Computed values

Ti2GeO6 (space group Ibam) by r2SCAN+DMFT at 600 K, paramagnetic → largest instantaneous local moment along one axis by DMFT 1.18 μB, paramagnet's largest lasting local moment along one axis by DMFT 0.00 μB
AlCrF5 (space group Immm, #71) by r2SCAN+DMFT at 600 K, paramagnetic → largest instantaneous local moment along one axis by DMFT 3.96 μB, paramagnet's largest lasting local moment along one axis by DMFT 3.95 μB, gap of the paramagnet by DMFT 3.27 eV